Calculated properties

GGA-PBEsol predicts that Al_In (14-fold site) in tetragonal In3Y2La in P4/mmm (sublattice concentration 1/12) has a substitution energy of 0.33 eV.
r²SCAN predicts that Ge substituting for Ga in ScPtGa in P31m (1 in 9) has a substitution energy of 0.00 eV.
SCAN predicts that Cd substituting for In in Cu2InGaTe4 in I-42m (1 in 4) (remark: doubtful: it includes the strain energy of another functional's geometry) has a substitution energy of 0.13 eV.
PET-OMat-S (machine-learned potential) predicts that Li_Cu in tetragonal Ga2ZnCuLa in I-4m2 (sublattice concentration 1/5) has a substitution energy of -0.05 eV.
r2SCAN+rVV10 gives Ag_Pd in hexagonal Al3Pd2Ba in P6/mmm (sublattice concentration 1/12) a substitution energy of 1.07 eV.
PET-OMat-S (machine-learned potential) gives Sn_Sb in monoclinic Pt7MgSb2P2 in C2/m (sublattice concentration 1/8) a substitution energy of -0.07 eV.
rVV10 predicts that Fe_Ta (14-fold site) in tetragonal Ta2Se in P4/nmm (sublattice concentration 1/16) has a substitution energy of 1.00 eV.
HSE06 predicts that Sb_Pt in cubic platinum dinitride (PtN2) in Pa-3 (sublattice concentration 1/16) (remark: doubtful: it includes the strain energy of another functional's geometry) has a substitution energy of 2.90 eV.